Computed values

With DFT-LDA, we obtain for SiGe7 (space group P-43m) an atomic volume of 21.5 Å³ per atom.

Calculations on ordered K₀.₅Na₀.₅HTe (space group Pm) (+1.2% uniaxial deformation along [010]) with WC yield a CBM effective mass of 0.30 m0.